DFT results

When La on Zr's site next to Sc on Zr's site in monoclinic ZrO2 (P21/c) (charge -1, spin 1/2, about C1 symmetry, nucleus: Zr with 7 O at 2.06 to 2.23 Å, 3.11 Å from the atom with the most spin) is calculated with r2SCAN on HSE06 geometries (remark: this charge is never the stable one; the isotropic part lacks core polarization; in a test radical the isotropic part was over 25% off the all-electron value), the axial ⁹¹Zr hyperfine coupling b (A∥ = a + 2b) is 0.26 MHz.